Calculated properties

Pt2Te (P63/mmc)
functional: DFT (r2SCAN)
elastic stiffness c33: 215.7 GPa
elastic stiffness c44: 62.59 GPa
νH: 0.367
speed of sound (longitudinal, polycrystalline): 3.924 km s⁻¹
vt (polycrystal): 1.798 km s⁻¹
elastic-constant Debye temperature TD: 223.9 K

CaPbTe2 (P4/mmm)
functional: SG4
elastic stiffness c33: 113.7 GPa
elastic stiffness c44: 12.44 GPa
νH: 0.268
speed of sound (longitudinal, polycrystalline): 3.419 km s⁻¹
vt (polycrystal): 1.925 km s⁻¹
elastic-constant Debye temperature TD: 200.2 K

Hf4Ru5Ga (P4/mmm)
functional: DFT (r2SCAN)
elastic stiffness c33: 409.6 GPa
elastic stiffness c44: 83.04 GPa
νH: 0.285
speed of sound (longitudinal, polycrystalline): 5.174 km s⁻¹
vt (polycrystal): 2.837 km s⁻¹
elastic-constant Debye temperature TD: 372.1 K

wurtzite zinc telluride
functional: WC
elastic stiffness c33: 101.7 GPa
elastic stiffness c44: 19.60 GPa
νH: 0.297
speed of sound (longitudinal, polycrystalline): 3.789 km s⁻¹
vt (polycrystal): 2.036 km s⁻¹
elastic-constant Debye temperature TD: 223.5 K
measured: ZnTe (F-43m): Poisson's ratio = 0.31, longitudinal speed of sound = 3.8 km/s (298 K); ZnTe (cubic, F-43m): Debye temperature = 225 K (single crystal)

Y2GeC (P63/mmc)
functional: DFT (r2SCAN)
elastic stiffness c33: 189.6 GPa
elastic stiffness c44: 58.56 GPa
νH: 0.226
speed of sound (longitudinal, polycrystalline): 5.674 km s⁻¹
vt (polycrystal): 3.376 km s⁻¹
elastic-constant Debye temperature TD: 403.9 K

Sc3SnO2 (P63/mmc), on the lattice of Sc3SnN2
functional: DFT (r2SCAN)
elastic stiffness c33: 206.2 GPa
elastic stiffness c44: 79.70 GPa
νH: 0.239
speed of sound (longitudinal, polycrystalline): 6.442 km s⁻¹
vt (polycrystal): 3.770 km s⁻¹
elastic-constant Debye temperature TD: 504.7 K

Mg4LaGe3 (P4/mmm)
functional: hybrid DFT (HSE06)
remark: doubtful
elastic stiffness c33: 104.9 GPa

RbK5P2 (P3m1)
functional: DFT-PBEsol
elastic stiffness c33: 33.99 GPa
elastic stiffness c44: 5.59 GPa
νH: 0.305
speed of sound (longitudinal, polycrystalline): 3.471 km s⁻¹
vt (polycrystal): 1.840 km s⁻¹
elastic-constant Debye temperature TD: 187.7 K

CaSnS2 (P4/nmm), started as P21/m
functional: vdW-DF-cx
elastic stiffness c33: 135.2 GPa
elastic stiffness c44: 18.40 GPa
νH: 0.260
speed of sound (longitudinal, polycrystalline): 5.136 km s⁻¹
vt (polycrystal): 2.924 km s⁻¹
elastic-constant Debye temperature TD: 335.8 K

CaBeNH (P3m1, #156)
functional: hybrid DFT (HSE06)
elastic stiffness c33: 98.56 GPa
elastic stiffness c44: 83.37 GPa
νH: 0.254
speed of sound (longitudinal, polycrystalline): 7.783 km s⁻¹
vt (polycrystal): 4.471 km s⁻¹
elastic-constant Debye temperature TD: 681.8 K

Pd6AuPt (P4/mmm, #123)
functional: DFT-PBEsol
elastic stiffness c33: 254.1 GPa
elastic stiffness c44: 81.84 GPa
νH: 0.378
speed of sound (longitudinal, polycrystalline): 4.458 km s⁻¹
vt (polycrystal): 1.971 km s⁻¹
elastic-constant Debye temperature TD: 269.4 K

SrNiGa6 (P4/mmm), on the lattice of CaNiGa6
functional: DFT (r2SCAN)
elastic stiffness c33: 152.4 GPa
elastic stiffness c44: 39.41 GPa
νH: 0.289
speed of sound (longitudinal, polycrystalline): 4.730 km s⁻¹
vt (polycrystal): 2.578 km s⁻¹
elastic-constant Debye temperature TD: 329.0 K

TiSn2O6 (P-31m, #162), constrained to the ZrSn2O6 lattice
functional: DFT (r2SCAN)
elastic stiffness c33: 209.9 GPa
elastic stiffness c44: 114.0 GPa
νH: 0.233
speed of sound (longitudinal, polycrystalline): 6.919 km s⁻¹
vt (polycrystal): 4.081 km s⁻¹
elastic-constant Debye temperature TD: 583.7 K

Zr3Pd5 (P4/mmm, #123)
functional: DFT-PBEsol
elastic stiffness c33: 281.0 GPa
elastic stiffness c44: 51.70 GPa
νH: 0.365
speed of sound (longitudinal, polycrystalline): 4.884 km s⁻¹
vt (polycrystal): 2.250 km s⁻¹
elastic-constant Debye temperature TD: 292.8 K

V2CS (P63/mmc, #194)
functional: HSE12s
elastic stiffness c33: 393.7 GPa
elastic stiffness c44: 135.1 GPa
νH: 0.344
speed of sound (longitudinal, polycrystalline): 7.672 km s⁻¹
vt (polycrystal): 3.743 km s⁻¹
elastic-constant Debye temperature TD: 561.7 K

ScAg5As (P4/mmm, #123)
functional: DFT (r2SCAN)
elastic stiffness c33: 109.0 GPa
elastic stiffness c44: 25.54 GPa
νH: 0.386
speed of sound (longitudinal, polycrystalline): 3.770 km s⁻¹
vt (polycrystal): 1.626 km s⁻¹
elastic-constant Debye temperature TD: 204.0 K

Co4ZnIn3 (P4/mmm)
functional: hybrid DFT (HSE06)
elastic stiffness c33: 252.9 GPa
elastic stiffness c44: 97.22 GPa
νH: 0.269
speed of sound (longitudinal, polycrystalline): 5.282 km s⁻¹
vt (polycrystal): 2.969 km s⁻¹
elastic-constant Debye temperature TD: 409.8 K

lanthanum bismuthide (LaBi) (P4/mmm, #123), constrained to the LaSb lattice
functional: DFT-PBEsol
elastic stiffness c33: 127.3 GPa
elastic stiffness c44: 9.61 GPa
νH: 0.350

Ni3Tl2SeS (R3m, #160), constrained to the Pd3Tl2SeS lattice
functional: DFT-PBEsol
elastic stiffness c33: 37.45 GPa
elastic stiffness c44: 16.03 GPa
νH: 0.341
speed of sound (longitudinal, polycrystalline): 2.017 km s⁻¹
vt (polycrystal): 0.990 km s⁻¹
elastic-constant Debye temperature TD: 122.4 K

Ca2ScAg4Ge3 (P-4m2), on the lattice of Ca2ScPd4Ge3
functional: DFT-PBEsol
elastic stiffness c33: 167.6 GPa
elastic stiffness c44: 17.53 GPa
νH: 0.398
speed of sound (longitudinal, polycrystalline): 4.567 km s⁻¹
vt (polycrystal): 1.883 km s⁻¹
elastic-constant Debye temperature TD: 238.2 K

Ni9ZnAs2 (P4/mmm, #123)
functional: DFT-PBEsol
elastic stiffness c33: 283.9 GPa
elastic stiffness c44: 106.2 GPa
νH: 0.322
speed of sound (longitudinal, polycrystalline): 5.862 km s⁻¹
vt (polycrystal): 3.003 km s⁻¹
elastic-constant Debye temperature TD: 450.4 K

Ta4V3 (P6/mmm, #191)
functional: DFT (r2SCAN)
elastic stiffness c33: 335.7 GPa
elastic stiffness c44: 68.87 GPa
νH: 0.366
speed of sound (longitudinal, polycrystalline): 4.691 km s⁻¹
vt (polycrystal): 2.155 km s⁻¹
elastic-constant Debye temperature TD: 286.0 K

ZrSiS4 (I41/amd, #141)
functional: hybrid DFT (HSE06)
elastic stiffness c33: 238.7 GPa
elastic stiffness c44: 51.47 GPa
νH: 0.286
speed of sound (longitudinal, polycrystalline): 6.721 km s⁻¹
vt (polycrystal): 3.678 km s⁻¹
elastic-constant Debye temperature TD: 442.2 K

Ti2MnRh2PdGa2 (P-4m2)
functional: DFT (r2SCAN)
elastic stiffness c33: 265.0 GPa
elastic stiffness c44: 111.8 GPa
νH: 0.318
speed of sound (longitudinal, polycrystalline): 5.909 km s⁻¹
vt (polycrystal): 3.053 km s⁻¹
elastic-constant Debye temperature TD: 424.5 K